Simulation summary

hexagonal Sr3GaN3 (space group P63/m)
functional: derived from first-order quasi-harmonic phonons in HSE06 (with r2SCAN's k-mesh correction)
thermoelastic relaxation strength at 300 K (HSE06): 13.83 parts per thousand

AlSiCN (space group Pmc21)
functional: derived from first-order quasi-harmonic phonons in HSE06 (with r2SCAN's k-mesh correction)
thermoelastic relaxation strength at 300 K (HSE06): 2.31 parts per thousand

MgAl2GeN4 (space group Pmn21)
functional: derived from first-order quasi-harmonic phonons in HSE06 (with r2SCAN's k-mesh correction)
thermoelastic relaxation strength at 300 K (HSE06): 2.50 parts per thousand

Y6WO12 (space group R-3)
functional: derived from first-order quasi-harmonic phonons in HSE06 (with r2SCAN's k-mesh correction)
thermoelastic relaxation strength at 300 K (HSE06): 13.18 parts per thousand